{"compound": "La₅Y₃Se₈", "space_group": "R3̄m, No. 166", "method": "r2SCAN+rVV10", "color coordinate L*": 66, "a* value": 3, "b* coordinate in CIELAB colour space": 29, "CIELAB chroma C*": 29}
{"compound": "YMgAgAl", "space_group": "F4̄3m, No. 216", "method": "DFT-r2SCAN", "color coordinate L*": 73, "a* value": 6, "b* coordinate in CIELAB colour space": -4, "CIELAB chroma C*": 7}
{"compound": "In₆SnBi", "space_group": "P4/mmm, No. 123", "method": "DFT-r2SCAN", "color coordinate L*": 93, "a* value": 0.00, "b* coordinate in CIELAB colour space": 0.00, "CIELAB chroma C*": 1}
{"compound": "Ca2ZnGa3", "space_group": "Fmmm", "method": "DFT-r2SCAN", "color coordinate L*": 85, "a* value": -2, "b* coordinate in CIELAB colour space": 15, "CIELAB chroma C*": 16}